First-principles data

Within transition-state theory on rev-vdW-DF2//r²SCAN+rVV10 (no better than guessing on published processes), the initial uptake of HfCl4 after the inhibitor 3-hexyne (100 Pa; a full layer wherever it stays) on bare Cu(111) versus amorphous SiO2 with 4.1 OH per nm² (precursor at 10 Pa) (remark: this method missed its lab check on sticking probabilities; first steps on ideal surfaces, not a film's selectivity; one patch of a glass that a learned potential made; the limits are for a further step that takes 1 s or no time; the slab has a lower form; this approach missed its lab check on selectivity; uptake on Cu(111) is rough) is found to have a lower estimate of log10 of the relative uptake rate, Cu(111) vs. SiO2, at T = 150 °C of -8.7, a lower estimate of log10 of the relative uptake rate, Cu(111) vs. SiO2, at T = 250 °C of -13.2, a lower estimate of log10 of the relative uptake rate, Cu(111) vs. SiO2, at T = 350 °C of -10.1, an upper estimate of log10 of the uptake rate on Cu(111) relative to SiO2 at 150 °C of 0.1, an upper estimate of log10 of the uptake rate on Cu(111) relative to SiO2 at 250 °C of -2.0 and an upper estimate of log10 of the uptake rate on Cu(111) relative to SiO2 at 350 °C of 0.9.